DFT results

According to HSE06, Ti2VAu [P4/mmm] has a lowest optical-branch frequency at the BZ center (negative for an imaginary mode) of 118.0 1/cm.
According to N12, hexagonal SrOs2O6 [#193] has a lowest optical-branch frequency at the BZ center (negative for an imaginary mode) of 42.48 1/cm.
At the EAM (force field) level, CoPtPd2 [Pmm2] shows a lowest optical-branch frequency at the BZ center (negative for an imaginary mode) of 85.22 1/cm.
At the HISS level, cubic RhPdIn2 [#225] shows a lowest optical-branch frequency at the BZ center (negative for an imaginary mode) of 109.2 1/cm.
According to PET-OMat-S (machine-learned potential), NbRuSi [Pnma] has a lowest optical-branch frequency at the BZ center (negative for an imaginary mode) of 103.1 1/cm.
According to HSE06, orthorhombic AgZn5 [#65] has a lowest optical-branch frequency at the BZ center (negative for an imaginary mode) of 82.05 1/cm.
According to HSE06+D3(BJ), monoclinic C10H6Tl2F4N4 [#12] (pressurized to 1 GPa) has a lowest optical-branch frequency at the BZ center (negative for an imaginary mode) of 17.42 1/cm.
According to PET-OMAD-S (machine-learned potential), rhombohedral Sn4ZnSe2Te3 [#160] has a lowest optical-branch frequency at the BZ center (negative for an imaginary mode) of 28.61 1/cm.
According to PBEsol, Nb3Ag [Pm-3n] has a lowest optical-branch frequency at the BZ center (negative for an imaginary mode) of 93.43 1/cm.
According to PET-OMat-S (machine-learned potential), tetragonal Mg2Hf2Mn [#139] has a lowest optical-branch frequency at the BZ center (negative for an imaginary mode) of 51.82 1/cm.
According to PBEsol, tetragonal EuMgAl3 [#119] has a lowest optical-branch frequency at the BZ center (negative for an imaginary mode) of 99.57 1/cm.
According to r2SCAN+D3(BJ), monoclinic C3H6N2S [#14] (pressurized to 1 GPa) (remark: doubtful: the cells may differ in a second way, such as a distortion that only some of them made, so their differences needn't come from the stated change) has a lowest optical-branch frequency at the BZ center (negative for an imaginary mode) of -54.26 1/cm.
At the EAM (force field) level, orthorhombic Fe3Pt2PdNi6 [#25] shows a lowest optical-branch frequency at the BZ center (negative for an imaginary mode) of 72.38 1/cm.
According to PET-OMAD-S (machine-learned potential), hexagonal TaRuGe [#187] has a lowest optical-branch frequency at the BZ center (negative for an imaginary mode) of 96.47 1/cm.
At the PET-OMAD-S (machine-learned potential) level, tetragonal Sn4ZnTe5 [#79] shows a lowest optical-branch frequency at the BZ center (negative for an imaginary mode) of 44.18 1/cm.
According to SevenNet-l3i5 (machine-learned potential), orthorhombic Ca3Cu2O5 [#71] has a lowest optical-branch frequency at the BZ center (negative for an imaginary mode) of 82.37 1/cm.
At the PBEsol level, rhombohedral LiCoC2O6 [#148] shows a lowest optical-branch frequency at the BZ center (negative for an imaginary mode) of 252.2 1/cm.
At the rVV10 level, triclinic C12H4F4Br2O2 [#2] shows a lowest optical-branch frequency at the BZ center (negative for an imaginary mode) of 35.12 1/cm.
At the PBEsol level, CoCuAl2 [Cmme] shows a lowest optical-branch frequency at the BZ center (negative for an imaginary mode) of 109.2 1/cm.
According to PBEsol, triclinic CuGaClBr3 [#1] has a lowest optical-branch frequency at the BZ center (negative for an imaginary mode) of 38.20 1/cm, an average electronic part of the relative permittivity of 3.919 and a n∞ (orientational average) of 1.980.
According to HSE06, orthorhombic HfTi2B4 [#71] has a lowest optical-branch frequency at the BZ center (negative for an imaginary mode) of 214.4 1/cm.
At the PET-OMat-S (machine-learned potential) level, hexagonal ZnCN2 [#194] shows a lowest optical-branch frequency at the BZ center (negative for an imaginary mode) of 47.22 1/cm.
According to r2SCAN+D3(BJ), In7AlP8 [Amm2] has a lowest optical-branch frequency at the BZ center (negative for an imaginary mode) of 55.01 1/cm, an average electronic part of the relative permittivity of 9.181 and a n∞ (orientational average) of 3.030.
At the HSE06 level, CuInSe2 [R-3m] shows a lowest optical-branch frequency at the BZ center (negative for an imaginary mode) of -70.89 1/cm.
According to PBEsol, cubic In2Pb [#225] has a lowest optical-branch frequency at the BZ center (negative for an imaginary mode) of 81.86 1/cm.
According to PET-OMAD-S+D3(BJ) (machine-learned potential), C4H11NO2Te [Pmn21] (at 3 GPa) has a lowest optical-branch frequency at the BZ center (negative for an imaginary mode) of 37.15 1/cm.
According to CHGNet 0.3.0+D3(BJ) (machine-learned potential), a 2D slab of Cs2O has a lowest optical-branch frequency at the BZ center (negative for an imaginary mode) of 51.52 1/cm.
According to rVV10, tetragonal C6H8FNS2 [#76] has a lowest optical-branch frequency at the BZ center (negative for an imaginary mode) of 37.95 1/cm.
At the SevenNet-l3i5 (machine-learned potential) level, orthorhombic CuGe4Se5 [#71] shows a lowest optical-branch frequency at the BZ center (negative for an imaginary mode) of -75.60 1/cm.
At the PET-MAD-S 1.6 (machine-learned potential) level, Cs3RbBr4 [Im-3m] shows a lowest optical-branch frequency at the BZ center (negative for an imaginary mode) of 33.12 1/cm.
At the SevenNet-l3i5 (machine-learned potential) level, cubic Sr2NiO4 [#227] shows a lowest optical-branch frequency at the BZ center (negative for an imaginary mode) of -41.40 1/cm.
According to PET-OMat-S (machine-learned potential), rhombohedral CsRb2Au3Sb2 [#166] has a lowest optical-branch frequency at the BZ center (negative for an imaginary mode) of 28.74 1/cm.